Calculated properties

According to r2SCAN meta-GGA, orthorhombic SrPtZn2 (space group Cmcm) has a shear modulus of 21.1 GPa, a Young's modulus of 55.7 GPa, a lateral contraction ratio ν of 0.32, a density ρ of 7.96 g/cm^3, a bulk modulus of 49.0 GPa and a universal anisotropy index A^U of 0.64.

According to r²SCAN+rVV10, tetragonal LaBiSe (space group I4/mmm) has an ε_1 at 633 nm of 5.2 and an ε_2 at 633 nm of 4.8.